Computed values

Within r²SCAN, monoclinic Ba2LuO5 in P2/c (remark: the magnetic order is undecided) is found to have a magnetic moment per atom of 0.06 μ_B/atom.

ScAlNb2Te6 in P-3m1 was studied in r2SCAN+rVV10, where its density equals 6.59 g/cm³, its formation energy with respect to competing phases equals 194 meV per atom, its cohesive energy of the solid equals 4.24 eV per atom and its density of states at the Fermi energy equals 0.37 per eV per atom.

monoclinic Li2HfO3 in C2/c was studied in r²SCAN, where its bulk modulus B0 equals 114 GPa.

Within r²SCAN, MgSi(BO3)2 in R-3 is found to have a shear modulus μ of 119 GPa and a Young's modulus E of 293 GPa.